Computed values

1. La5NiZn4 (P4/mmm, No. 123): DFT (r2SCAN) colour parameter L* 82, CIE a* -6, b* value 1, CIELAB chroma C* 6
2. Hf5Ti5Si6 (Amm2): DFT (r2SCAN) colour parameter L* 79, CIE a* 0.00, b* value 2, CIELAB chroma C* 2
3. Li4Mg2HgTl (P-4m2, No. 115): DFT (r2SCAN) colour parameter L* 65, CIE a* 25, b* value -30, CIELAB chroma C* 39
4. YIrC (P4_2/mmc, No. 131): DFT (r2SCAN) colour parameter L* 76, CIE a* -4, b* value 7, CIELAB chroma C* 8
5. Ti3Pt2Ga (P4/mmm, No. 123): DFT (r2SCAN) colour parameter L* 79, CIE a* 2, b* value 3, CIELAB chroma C* 4
6. La2PdCu3P4 (P-4m2, No. 115): DFT (r2SCAN) colour parameter L* 75, CIE a* -1, b* value -1, CIELAB chroma C* 2
7. NiAlGe (P4/nmm): DFT (r2SCAN) colour parameter L* 73, CIE a* -3, b* value 6, CIELAB chroma C* 6
8. Ta2Pt3Zn (P4/mmm, No. 123): DFT (r2SCAN) colour parameter L* 82, CIE a* -2, b* value 6, CIELAB chroma C* 6
9. YZr2Cu4Si4 (Immm, No. 71): DFT (r2SCAN) colour parameter L* 76, CIE a* 1, b* value -1, CIELAB chroma C* 2
10. CePd6Bi (P4/mmm, No. 123): DFT (r2SCAN) colour parameter L* 77, CIE a* -1, b* value -2, CIELAB chroma C* 2
11. Zr3NiAl2N (Fd-3m, No. 227): DFT (r2SCAN) colour parameter L* 77, CIE a* -4, b* value 11, CIELAB chroma C* 12
12. LaNbPO (P4/nmm, No. 129): DFT (r2SCAN) colour parameter L* 68, CIE a* -4, b* value -10, CIELAB chroma C* 11